DFT results

r2SCAN+rVV10 predicts that a full inhibitor layer of benzotriazole (bound by benzotriazole + NH2* → C6H4N3* + NH3) on a-Si3N4 with 4.3 NH2/nm² and 4.3 NH/nm² (1.16 nm² supercell, coverage of 3.4 molecules/nm²) (remark: one patch of a glass that a learned potential made; the slab has a lower form) has a mean nitrogen-silicon bond length to the surface of 1.82 Å, a mean Bader charge of the largest adsorbed fragment of a molecule of -0.84 e and an inhibitor-induced change in the dipole moment of the cell, relative to the uninhibited surface, positive if its positive end points away from the surface of -0.27 e Å.
HSE predicts that the Sb_Si-v_Si associate in Si (silicon) (charge -2, spin 1/2, about D3d symmetry, nucleus: Si with 3 Si at 2.34 to 2.39 Å and 1 Sb at 2.82 Å, with the most spin, mean of 6 alike) (remark: probably depends on the cell's size; sensitive to the k-mesh; rough, as it's sensitive to the k-mesh; the isotropic part lacks core polarization) has a weakest principal silicon-29 hyperfine coupling of -41.9 MHz, a ²⁹Si hyperfine parameter A_2 (principal values ordered by magnitude) of -43.2 MHz and a ²⁹Si HF tensor principal value A_ii (largest in magnitude) of -62.3 MHz.
r2SCAN+rVV10 predicts that a shorted capacitor of wurtzite Al0.75Sc0.25N (0001) between N-ended TaN(111) electrodes (8 cation planes thick, ordered alloy with zigzag chains of the rarer cation, rock-salt TaN strained to fit the film, abrupt single-domain model, at the interface that the polarization points away from) (remark: not checked against measurements; an electrode reconstructed) has a surface density of contacts between the film's Al and the electrode's Ta of 13.9 per nm², a length of the shortest contact between aluminum in the film and tantalum in the electrode of 2.90 Å, an average contact length d_avg from aluminum in the film to tantalum in the electrode of 2.95 Å, a surface density of contacts between the film's Sc and the electrode's Ta of 11.1 per nm², a length of the shortest contact between scandium in the film and tantalum in the electrode of 3.01 Å and an average contact length d_avg from scandium in the film to tantalum in the electrode of 3.69 Å.
HSE predicts that P_As in InAs (indium arsenide) (neutral charge state) has a P–In interatomic distance (4 closest In neighbours) of 2.59 Å and a harmonic phosphorus–indium stretch constant for the 4 closest indium atoms of 5.2 eV/Å².
ωB97X-D3(BJ) gives gaseous BeS⁻ (doublet, anion of: beryllium monosulfide) a zero-point vibrational energy of 0.056 eV and a harmonic vibrational frequency of 903 cm-1.
r2SCAN+rVV10 gives HfO2 in the tetragonal P42/nmc phase with 18.8% tin substitution on the cation sublattice (no applied stress, one SQS realization with cell contents Hf26Sn6O64) (remark: the tetragonal cell is distorted, and is tetragonal only on average) an average Bader charge of Sn of 2.59 e, an average Bader charge of Hf of 2.73 e and an average Bader charge of O of -1.35 e.
r²SCAN predicts that hydrogen interstitial (H_i) in a-InGaZnO4 quenched at a rate of 270 K/ps (averaged over the O sites of 1 Ga + 2 Zn type) (remark: a learned potential made the glass; not checked against measurements) has an energy relative to the average O site, charge +1 of -0.26 eV.
r2SCAN+rVV10 gives a free-standing (001) film of 6 cation layers cut from tetragonal (P42/nmc) ZrO2 (indexed on a 3.6 × 3.6 × 5.2 Å cell, with 1 × (O replaced by 2 F) on each face per 26 Å² cell) (remark: not checked against measurements) a total energy of the corresponding bulk phase relative to the bulk m-phase (P21/c) of 60.9 meV per cation.
r2SCAN+rVV10//rev-vdW-DF2 gives the reaction SiH3* → SiH2* + H* on Sc/Si-terminated ScSi(010) (axes c < a < b) (remark: not checked against measurements; the program warned about an electronic state) a reaction energy for separately adsorbed reactants and products of -0.18 eV.
DD-RSH-CAM predicts that C_Sn in cassiterite (tin dioxide) (remark: the host's gap may be too wide) has a trap level E_t − E_v (+/0) of 2.44 eV and a trap depth E_c − E_t (+/0) of 1.70 eV.
r2SCAN+rVV10 predicts that the reaction PH3 → PH2* + H* (with the H going to the surface's O, opening one of the surface's Si-O bonds) on methylated amorphous SiO2 (a model of SiOCH), with 2.8 Si-CH3 and 1.4 OH per nm² (1.45 nm² cell) (remark: one patch of a glass that a learned potential made; the slab may have a lower form) has a H-O distance of the bond formed in the reaction, in the product geometry of 0.96 Å and a P-Si distance of the bond formed in the reaction, in the product geometry of 2.23 Å.
ωB97M(2)//PBE0-D3(BJ) predicts that the gas-phase reaction SiI2(CH3)2 → C2H6 + SiI2 (remark: not checked against measurements) has a molar reaction enthalpy at 298 K of 201.6 kJ/mol.
r2SCAN+rVV10 gives a bilayer of WSSe (Se-W-S from the bottom) on MoSe2 in AbA AbA stacking (stacking sequence read from the bottom up, capital letters denote anions, lattice-matched by strain) (remark: not checked against measurements) an energy difference ΔE with respect to the AbA BcB stacking order of 65.85 meV per unit cell, a vdW gap d_vdW (atomic plane to atomic plane) of 3.876 Å and an electrostatic potential step Δφ across the slab (vacuum above minus below) of -683.4 mV.
DD-r2SCAN predicts that Ag_Hf in monoclinic hafnium oxide (spin magnetic moments of 0 and 1 μB in charge states +1 and 0, respectively) (remark: one charge is never the lowest (negative U); one vibration describes it poorly; such values missed their lab check) has an effective harmonic phonon energy of the q = +1 potential energy curve in the +1/0 configuration coordinate diagram of 78 meV, a S (q = 0, from the q = +1 geometry) of 53 and an effective harmonic phonon energy of the q = 0 potential energy curve in the +1/0 configuration coordinate diagram of 28 meV.
non-spin-polarized r2SCAN+rVV10//rev-vdW-DF2 predicts that CH3C(CH)C(CH2)CH3* + O* -> CH3C(C)C(CH2)CH3* + OH* on Ru (0001) (remark: the same calculation in rev-vdW-DF2 missed its lab check; these minima needn't be the lowest) has an activation barrier of the forward step, referenced to the local minimum just before the saddle point of 1.275 eV and a reverse barrier height measured from the first local minimum past the saddle point of 0.993 eV.
ωB97M-V//ωB97X-D3(BJ) predicts that the gas-phase dissociative electron attachment e⁻ + SiF3(OiPr) → SiF3⁻ + OiPr (remark: not checked against measurements) has a 0 K thermochemical limit for the reaction of 2.95 eV.